Simulation summary

According to r²SCAN, a Sᵢ center in RuAl intermetallic (space group Pm3̄m) (under 1 bar of S2, if no compound forms) (remark: not checked against measurements) has a log10 of the sulfur solubility (atoms per host atom) at 100 °C of -35.3, a log10 of the sulfur solubility (atoms per host atom) at 400 °C of -21.8 and a log10 of the sulfur solubility (atoms per host atom) at 800 °C of -15.6.